reaction MoO2(acac)2* → MoO2(CH3C(O)CHC(CH2)O)(acac)* + H* on Mo(321) precovered with 5.4 CH3 per nm², 1.67 nm² cell, acac: acetylacetonate / harmonic transition-state theory on optB88-vdW//rev-vdW-DF2 (remark: the same calculation in rev-vdW-DF2 missed its lab check on clean surfaces' barriers; a stray imaginary mode, so a lower structure may lie near; the layer rearranges into a higher form than its reference, and a lower one may exist; the search may have missed a lower arrangement of the layer; may be too fast, as any rise to the separated fragments isn't counted) / log10 of the reaction probability per collision from the gas (300 °C, if the layer doesn't block it): 0.0
surface reaction IrH(PF3)4_ads → Ir(PF3)4_ads + H_ads on Ir(111) with 3.7 × 10¹⁴ cm⁻² of preadsorbed N, 1.61 nm² cell / harmonic transition-state theory on rev-vdW-DF2 (remark: this method missed its lab check on clean surfaces' barriers; the barrier may be too low, as DFT didn't follow the whole path; any barrier to entering the layer is left out) / log10 of the reaction probability per collision from the gas (300 °C, if the layer doesn't block it): -4.4
CH3CH2OH* dissociation to CH3CHOH* and H* on Rh(111) with 1.9 preadsorbed methylcyclopentadienyl groups per nm², 1.57 nm² cell / harmonic transition-state theory on RPBE//rev-vdW-DF2 (remark: any barrier to entering the layer is left out) / log10 of the reaction probability per collision from the gas (300 °C, if the layer doesn't block it): -11.9
the reaction Ru(tmm)(CO)3* → Ru(tmm)(CO)2* + CO* on Ru(10-15) precovered with 11.8 H per nm², 1.69 nm² cell, tmm: trimethylenemethane / harmonic transition-state theory on optB88-vdW//rev-vdW-DF2 (remark: the same calculation in rev-vdW-DF2 missed its lab check on clean surfaces' barriers; may be too fast, as any rise to the separated fragments isn't counted) / log10 of the reaction probability per collision from the gas (300 °C, if the layer doesn't block it): 0.0